{"compound": "gaseous Pt(CO)3(NH3)", "method": "PBE0-D3(BJ)", "dipole moment [D]": 4.84, "ε_HOMO [eV]": -6.97, "computed HOMO-LUMO separation [eV]": 5.21, "zero-point vibrational energy [kJ mol⁻¹]": 160.2, "standard molar entropy at 298 K [J/(mol K)]": 437, "harmonic frequency of the mode with the highest IR intensity [cm⁻¹]": 2099}
{"compound": "dissociation of Cr(CO)2⁺ into Cr(CO) and CO⁺ in the gas phase", "method": "ωB97M-V//ωB97X-D3(BJ)", "remark": "not checked against measurements", "0 K dissociation energy [eV]": 9.39}
{"compound": "a-InGaO (In:Ga = 3:1)", "system": "O atom (bonded to 3 Ga; 3.33 Å from the defect) at an O vacancy holding one H (charge -1; as H on metal; the missing O was bonded to 1 In and 2 Ga; nearest metals Ga at 1.8 Å, In at 2.0 Å, Ga at 2.7 Å, Ga at 3.0 Å and Ga at 3.5 Å)", "method": "r2SCAN", "remark": "such values missed their lab check; a learned potential made the glass; it may ionize in a larger cell; metals trap two of the electrons, and in HSE06 such forms are almost never as stable as charge +1", "nuclear quadrupole coupling constant C_Q of ¹⁷O [MHz]": 6.57, "EFG asymmetry parameter η": 0.39}
{"compound": "cubic RuAl", "space_group": "Pm-3m", "system": "interstitial Ru", "method": "RPBE + defect scattering theory", "remark": "not checked against measurements; may not be converged with the cell's size; a host atom left its site as it relaxed", "residual resistivity increase per at.% of defects, dilute limit [μΩ cm per at.%]": 21.0}